DFT results

| compound | case | method | remark | 0 K thermochemical limit for the reaction [eV] |
|---|---|---|---|---|
| dissociative ionization of gaseous CBr3 into CBr2 + Br⁺ + 2 e⁻ by electron impact | - | ωB97M-V//ωB97X-D3(BJ) | not checked against measurements | 13.94 |
| the gas-phase dissociative electron attachment e⁻ + Co(CO) → Co⁻ + CO | - | CCSD(T)//ωB97X-D3(BJ) | not checked against measurements | 0.26 |
| the gas-phase dissociative ionization e⁻ + PCl2(SH) → PCl(SH) + Cl⁺ + 2 e⁻ | - | CCSD(T)//ωB97X-D3(BJ) | not checked against measurements | 16.10 |
| electron-impact cracking of RuO2I gas to RuOI⁺ + O + 2e⁻ | - | CCSD(T)//ωB97X-D3(BJ) | not checked against measurements; some of this molecule's thresholds have a large triples correction; a ground state's spin is unsure | 14.06 |
| gas-phase ion-pair formation e⁻ + AsHEt → AsEt⁺ + H⁻ + e⁻ | - | CCSD(T)//ωB97X-D3(BJ) | not checked against measurements | 10.65 |
| polar dissociation of an isolated TeF5 molecule to TeF4⁺ and F⁻ by electron impact | - | r2SCAN-D4//ωB97X-D3(BJ) | not checked against measurements | 10.63 |
| gas-phase ion-pair formation e⁻ + RhCp(CO) → Rh(CO)⁺ + Cp⁻ + e⁻ | - | r2SCAN-D4//ωB97X-D3(BJ) | not checked against measurements; a ground state's spin is unsure | 9.28 |
| electron-induced ion-pair dissociation of gaseous MnI(CO)4 into CO⁺ and MnI(CO)3⁻ | - | PBE0-D3(BJ)//ωB97X-D3(BJ) | not checked against measurements; the double hybrid and the other functionals disagree | 12.95 |
| gas-phase dissociative ionization e⁻ + SnH2(thf) → SnH2 + THF⁺ + 2 e⁻ | thf: tetrahydrofuran | B2GP-PLYP-D3(BJ)//ωB97X-D3(BJ) | not checked against measurements | 10.08 |
| the gas-phase dissociative ionization e⁻ + WCl5(NCO) → WCl5⁺ + NCO + 2 e⁻ | - | ωB97M-V//ωB97X-D3(BJ) | not checked against measurements | 11.15 |
| gas-phase dissociative ionization e⁻ + Al(NMe3) → Al + NMe3⁺ + 2 e⁻ | - | ωB97M-V//ωB97X-D3(BJ) | not checked against measurements | 8.29 |
| gas-phase dissociative ionization e⁻ + tBuNHNH2 → (CH3)2CNHNH2 + CH3⁺ + 2 e⁻ | parent molecule: tert-butylhydrazine | CCSD(T)//ωB97X-D3(BJ) | - | 13.29 |
| gas-phase ion-pair formation e⁻ + ZnMe(hmds) → Zn(hmds)⁺ + CH3⁻ + e⁻ | hmds: bis(trimethylsilyl)amido | B2GP-PLYP-D3(BJ)//ωB97X-D3(BJ) | not checked against measurements | 10.59 |
| the gas-phase ion-pair formation e⁻ + GeH2Et2 → GeH2Et⁻ + C2H5⁺ + e⁻ | - | r2SCAN-D4//ωB97X-D3(BJ) | not checked against measurements | 9.78 |
| OH⁻ formation from gaseous Si(OH)2 by electron-induced ion-pair dissociation, leaving Si(OH)⁺ | - | PBE0-D3(BJ)//ωB97X-D3(BJ) | not checked against measurements | 10.37 |
| polar dissociation of an isolated NbFCl molecule to NbCl⁺ and F⁻ by electron impact | - | PBE0-D3(BJ)//ωB97X-D3(BJ) | not checked against measurements | 10.32 |
| the gas-phase dissociative ionization e⁻ + AlF2I → AlFI⁺ + F + 2 e⁻ | - | r2SCAN-D4//ωB97X-D3(BJ) | not checked against measurements | 14.30 |
| polar dissociation of an isolated InF3 molecule to InF2⁺ and F⁻ by electron impact | - | r2SCAN-D4//ωB97X-D3(BJ) | not checked against measurements | 10.08 |
| the gas-phase dissociative ionization e⁻ + NiCl2(C2H4) → NiCl(C2H4) + Cl⁺ + 2 e⁻ | - | ωB97M-V//ωB97X-D3(BJ) | not checked against measurements | 15.66 |
| gas-phase dissociative ionization e⁻ + TiMe4 → TiMe3 + CH3⁺ + 2 e⁻ | - | B2GP-PLYP-D3(BJ)//ωB97X-D3(BJ) | not checked against measurements | 12.50 |
| the gas-phase dissociative ionization e⁻ + BMe2(NMe2) → BMe2 + NMe2⁺ + 2 e⁻ | - | ωB97M-V//ωB97X-D3(BJ) | not checked against measurements; a ground state's spin is unsure; the ion is taken intact, though it has a lower isomer | 14.13 |
| O⁻ production by DEA to gas-phase RuO2F2 with RuOF2 as the neutral fragment | - | PBE0-D3(BJ)//ωB97X-D3(BJ) | not checked against measurements | 2.12 |
| gas-phase ion-pair formation e⁻ + SeMe → Se⁻ + CH3⁺ + e⁻ | - | r2SCAN-D4//ωB97X-D3(BJ) | not checked against measurements | 10.72 |
| gas-phase dissociative electron attachment e⁻ + GeEtCl → GeCl + C2H5⁻ | - | ωB97M-V//ωB97X-D3(BJ) | not checked against measurements | 2.78 |